TiMnRh4Zn2 (P4/mmm) / r2SCAN / mean Bader charge (Ti): 1.55 e / mean Bader charge (Mn): 0.85 e / mean Bader charge (Rh): -0.78 e / mean Bader charge (Zn): 0.35 e
Hf₂Cu₄ZnAl (P3̄m1) / r2SCAN / field gradient Vzz (Hf): -9.82 ×10²¹ V/m² / field gradient's asymmetry (Hf): 0.00 / quadrupole coupling size (Hf): 800 MHz / highest NQR line (Hf): 171 MHz / field gradient Vzz (Zn): 9.92 ×10²¹ V/m² / field gradient's asymmetry (Zn): 0.00